Calculated properties

Compound  Functional  Segregation energy per defect [eV]  Boundary energy [J/m²]
(10-12) ruthenium grain boundary containing a substitutional oxygen impurity at its compact site  r2SCAN (VASP, on a learned potential's structure, cutoff ev: 450, mesh ang: 32, semicore: True)  -1.93  -0.78